- orthorhombic Cr2B3 in Cmcm: PBEsol+DMFT at 600 K with a fixed double counting, paramagnetic paramagnetic DMFT band gap 0.0 eV, ratio of the DMFT effective mass to the band mass 1.52, Sommerfeld parameter γ per f.u. in dynamical mean-field theory (DMFT) 14.9 mJ/(mol K²), maximum DMFT instantaneous local moment √⟨m_z²⟩ 2.00 μB, max. long-lived local moment mz (DMFT, PM phase) 0.60 μB
- cubic Sb2O3 in Fd-3m: diffusion Monte Carlo on cohesion (with LDA's fixed nodes, against r2SCAN+rVV10) DMC correction to E_coh -0.13 eV/atom